With PET-OMat-S (machine-learned potential), we obtain for Zn12In in No. 139 (remark: doubtful: it relaxed to a cell whose proportions differ from the given one's by over 8%) a B_0 of 60 GPa.